At the r2SCAN+rVV10 level, a free-standing (110) film of 4 cation layers cut from rutile (P42/mnm) TiO2 (2×1 cell, with 1 × (3 O replaced by 2 N) on each face per 38 Å² cell) (remark: not checked against measurements) shows a surface stress along the cell's 5.90 Å edge (positive if tensile) of -1.46 N/m, a surface stress perpendicular to the cell's 5.90 Å edge (positive if tensile) of 2.39 N/m and a magnitude of the shear surface stress along the cell's 5.90 Å edge of 0.01 N/m.